Computed values

| Crystal | Symmetry | Theory | Remark | me* [m₀] |
|---|---|---|---|---|
| rhombohedral LiCaCl3 | R3c | r2SCAN | doubtful | 1.64 |